Within r²SCAN+rVV10, FrNpSe<sub>2</sub> (P6<sub>3</sub>/mmc, #194) is found to have a mean Bader basin volume (Fr) of 41.7 Å³, a mean Bader basin volume (Np) of 22.7 Å³ and a mean Bader basin volume (Se) of 37.3 Å³.
HfNbC2 (P4/mmm) was studied in r²SCAN, where its unscreened plasma energy of free electrons equals 6.22 eV, its least unscreened plasma energy over polarisations equals 5.98 eV, its lowest plasmon equals 21.95 eV, its sunlight absorbed by an opaque piece equals 47 %, its daylight through a 10 nm film equals 45 % and its width of hyperbolic range equals 0.00 eV.
Ca<sub>3</sub>Bi<sub>4</sub> (Cmcm, #63) was studied in r²SCAN+rVV10, where its permittivity at 633 nm (ε1) equals 5.1 and its permittivity at 633 nm (ε2) equals 18.
K2LaBiS4 (P2/m) was studied in r²SCAN+rVV10, where its quadrupole coupling size (Bi) equals 32.5 MHz and its highest NQR line (Bi) equals 5.23 MHz.
Within r²SCAN, Au<sub>4</sub>In<sub>3</sub>Ga<sub>4</sub> (Immm, #71) is found to have a mean Bader charge (Au) of -0.95 e, a mean Bader charge (In) of 0.63 e and a mean Bader charge (Ga) of 0.48 e.
Within r²SCAN, LaScHfIr<sub>2</sub> (I-4m2, #119) is found to have an elastic constant (C11) of 139 GPa, an elastic constant (C12) of 124 GPa, an elastic constant (C13) of 103 GPa, an elastic constant (C33) of 173 GPa, an elastic constant (C44) of 1.7 GPa and an elastic constant (C66) of 34.0 GPa.
Within r²SCAN, MoCrP2 (P63/mmc) is found to have a mean Bader basin volume (Mo) of 13.7 Å³, a mean Bader basin volume (Cr) of 9.9 Å³ and a mean Bader basin volume (P) of 16.9 Å³.
Ba<sub>2</sub>MgIn<sub>2</sub>Sb<sub>4</sub> (C2/m, #12) was studied in r²SCAN+rVV10, where its elastic constant (C11) equals 54.5 GPa, its elastic constant (C12) equals 30.4 GPa, its elastic constant (C13) equals 20.2 GPa, its elastic constant (C22) equals 62.5 GPa, its elastic constant (C23) equals 34.6 GPa and its elastic constant (C33) equals 52.4 GPa.
HoIrIn (P-62m, #189) was studied in r²SCAN, where its unscreened plasma energy of free electrons equals 3.29 eV, its least unscreened plasma energy over polarisations equals 2.68 eV, its lowest plasmon equals 13.99 eV, its plasmonic quality −ε1/ε2 at 633 nm equals 0.16, its sunlight absorbed by an opaque piece equals 42 % and its daylight through a 10 nm film equals 31 %.
Nb<sub>5</sub>Rh<sub>6</sub>Ga (Immm, #71) was studied in r²SCAN, where its permittivity at 633 nm (ε1) equals 0.30 and its permittivity at 633 nm (ε2) equals 30.
Within r²SCAN shifted to the HSE06 gap, YClF<sub>2</sub> (Cmcm, #63) is found to have an onset of direct absorption at 1 per μm of 7.06 eV, a calculated onset above band gap of 0.52 eV, an onset of direct absorption at 10 per μm of 7.51 eV, a direct absorption at 589 nm of 0.00 per μm and an efficiency of an ideal solar cell 0.5 μm thick by direct absorption of 0.0 %.
NiCu<sub>2</sub>Zn (P4/mmm, #123) was studied in r²SCAN, where its width of hyperbolic range equals 0.00 eV and its mean interband ε2 from 800 to 2500 nm equals 32.